r²SCAN run on rhombohedral O₁₃Sc₂Zr₅ in R3 finished: elastic tensor component C11 = 341 GPa, elastic tensor component C12 = 131 GPa, elastic tensor component C13 = 160 GPa, elastic tensor component C33 = 310 GPa, elastic tensor component C44 = 120 GPa, elastic tensor component C14 = 24.1 GPa
r²SCAN run on monoclinic Ge₄Rh₂Y₃ in C2/m finished: elastic tensor component C44 = 44.9 GPa, elastic tensor component C55 = 51.2 GPa, elastic tensor component C66 = 75.4 GPa, elastic tensor component C15 = 9.4 GPa, elastic tensor component C25 = 1.4 GPa, elastic tensor component C35 = -27.2 GPa
r2SCAN+U run on Ag6CoF12 in P-1 finished: elastic tensor component C11 = 88.1 GPa, elastic tensor component C12 = 59.8 GPa, elastic tensor component C13 = 60.9 GPa, elastic tensor component C22 = 88.2 GPa, elastic tensor component C23 = 63.9 GPa, elastic tensor component C33 = 92.5 GPa
r²SCAN run on Cu10Hg3Zn2Sn5S20 in C2 finished: elastic tensor component C11 = 108 GPa, elastic tensor component C12 = 62.1 GPa, elastic tensor component C13 = 49.2 GPa, elastic tensor component C22 = 95.7 GPa, elastic tensor component C23 = 63.5 GPa, elastic tensor component C33 = 109 GPa
r2SCAN+rVV10 run on rhombohedral S₂Sb₂Te in R3̄m finished: elastic tensor component C11 = 84.7 GPa, elastic tensor component C12 = 32.3 GPa, elastic tensor component C13 = 19.2 GPa, elastic tensor component C33 = 35.6 GPa, elastic tensor component C44 = 19.9 GPa, elastic tensor component C14 = -8.6 GPa
r²SCAN run on BaCuCrS3 in P21/m finished: elastic tensor component C11 = 78.7 GPa, elastic tensor component C12 = 40.3 GPa, elastic tensor component C13 = 47.6 GPa, elastic tensor component C22 = 140 GPa, elastic tensor component C23 = 33.0 GPa, elastic tensor component C33 = 123 GPa
r²SCAN run on tetragonal AgPtSc₂ in P4/mmm finished: elastic tensor component C11 = 160 GPa, elastic tensor component C12 = 93.0 GPa, elastic tensor component C13 = 93.2 GPa, elastic tensor component C33 = 136 GPa, elastic tensor component C44 = 46.8 GPa, elastic tensor component C66 = 44.6 GPa
r²SCAN run on AgPd4Se8 in F-43m finished: elastic tensor component C11 = 66.9 GPa, elastic tensor component C12 = 50.4 GPa, elastic tensor component C44 = 23.1 GPa
r²SCAN run on Ti5MoAl2 in I4/mmm finished: elastic tensor component C11 = 225 GPa, elastic tensor component C12 = 70.3 GPa, elastic tensor component C13 = 94.1 GPa, elastic tensor component C33 = 196 GPa, elastic tensor component C44 = 72.9 GPa, elastic tensor component C66 = 47.9 GPa
r2SCAN+U run on triclinic Fe₅MnO₂₄P₆ in P1 finished: elastic tensor component C45 = -6.3 GPa, elastic tensor component C46 = 7.1 GPa, elastic tensor component C56 = 18.2 GPa
r²SCAN run on cubic AlTa₆W in Pm3̄ finished: elastic tensor component C11 = 333 GPa, elastic tensor component C12 = 142 GPa, elastic tensor component C44 = 78.0 GPa
r2SCAN+U run on MnTi2O5 in C2/c finished: elastic tensor component C11 = 274 GPa, elastic tensor component C12 = 132 GPa, elastic tensor component C13 = 131 GPa, elastic tensor component C22 = 291 GPa, elastic tensor component C23 = 91.1 GPa, elastic tensor component C33 = 300 GPa
r²SCAN run on triclinic GeH₂K₃NO₃ in P1̄ finished: elastic tensor component C44 = 18.7 GPa, elastic tensor component C55 = 18.8 GPa, elastic tensor component C66 = 15.7 GPa, elastic tensor component C14 = -6.9 GPa, elastic tensor component C15 = -2.6 GPa, elastic tensor component C16 = 3.6 GPa
r²SCAN run on rhombohedral Pt₂Ti₃V₃ in R32 finished: elastic tensor component C11 = 311 GPa, elastic tensor component C12 = 121 GPa, elastic tensor component C13 = 124 GPa, elastic tensor component C33 = 297 GPa, elastic tensor component C44 = 101 GPa, elastic tensor component C14 = 8.5 GPa
r²SCAN run on triclinic Ba₆Nb₂O₁₁ in P1 finished: elastic tensor component C24 = -2.4 GPa, elastic tensor component C25 = -0.2 GPa, elastic tensor component C26 = 5.5 GPa, elastic tensor component C34 = 1.2 GPa, elastic tensor component C35 = 3.3 GPa, elastic tensor component C36 = 3.0 GPa
r²SCAN run on monoclinic boron carbide in Cm finished: elastic tensor component C11 = 522 GPa, elastic tensor component C12 = 96.9 GPa, elastic tensor component C13 = 92.2 GPa, elastic tensor component C22 = 569 GPa, elastic tensor component C23 = 88.3 GPa, elastic tensor component C33 = 576 GPa